formula; case; functional; remark; total energy relative to the wurtzite structure [meV per formula unit]
ZB AlN containing 6.25% boron (cation basis); stress-free, Al₄₅B₃N₄₈ SQS supercell, one configuration; DFT-r2SCAN; not checked against measurements; 45.5
layered hexagonal (held flat) Ga0.75Sc0.25N with B on 16.7% of the cation sites; stress-free, one quasi-random Ga28Sc12B8N48 cell; DFT-r2SCAN; not checked against measurements; 217.5
Ge-doped zinc-blende Al₀.₆₇Sc₀.₃₃N (6.25% of cation sites) with 2.08% compensating cation vacancies; stress-free, Al₂₈Sc₁₆Ge₃N₄₈ SQS supercell, one configuration; DFT-PBEsol; not checked against measurements; 97.1
layered hexagonal (held flat) Al0.67Sc0.33N with Zn on 6.25% of the cation sites and compensating vacancies on 2.08% of the N sites; stress-free, one quasi-random Al29Sc16Zn3N47 cell; HSE06 on r2SCAN+rVV10 geometries; not checked against measurements; 78.2
layered hexagonal AlN, held flat, with Ge substituted on 18.8% of cation sites and 6.25% of cation sites left vacant for charge compensation; stress-free, Al₃₆Ge₉N₄₈ SQS supercell, one configuration; DFT (LDA); not checked against measurements; 188.2
rock salt-type GaN:Mg,Zr (8.33% Mg, 8.33% Zr, relative to all cations); stress-free, Ga₄₀Mg₄Zr₄N₄₈ SQS supercell, one configuration; DFT-r2SCAN; the same calculation in r2SCAN+rVV10 missed its lab check; 679.6
layered hexagonal phase of GaN containing zinc at 8.33% and zirconium at 8.33% of the cation sites, constrained to stay flat; stress-free, Ga₄₀Zn₄Zr₄N₄₈ SQS supercell, one configuration; DFT (LDA); not checked against measurements; 355.1
rock salt-type AlN:Ca,Hf (12.5% Ca, 12.5% Hf, relative to all cations); stress-free, Al₃₆Ca₆Hf₆N₄₈ SQS supercell, one configuration; DFT-PBEsol; the same calculation in r2SCAN+rVV10 missed its lab check; 155.4